Calculated properties

PdPtSi (I-4m2) by r²SCAN => area-averaged γ of the equilibrium crystal shape (ECS) 1.32 J m⁻², ECS flatness 1.01, elongation of the Wulff shape 1, Wulff shape sphericity Ψ 0.93, formation energy of a 5-nanometer particle -0.556 eV/atom
chalcopyrite-type P2SiZn by r²SCAN => ρ 3.41 g/cc, E_coh per atom 3.63 eV/atom [measured: density 3.39 g/cm³ (X-ray)]
AgCO3 (Cmcm) by r²SCAN => magnetization M 0.00 μB per atom
K2SiP2 (Ibam) by HSE06 => volume per atom 27.3 A^3/atom
Si2SeS3 (C2) by r²SCAN => bulk modulus B0 17 GPa
S3Sc2 (R-3m) by r2SCAN+D4 => volume per atom 21.4 A^3/atom
CrHgO4 (Pmn2_1) by r2SCAN+U => formation energy per atom -1.24 eV/atom
Hf3Si4AsTe (Cmcm) by r2SCAN, for its lowest face => E_surf 0.33 J m⁻², WF 4.87 eV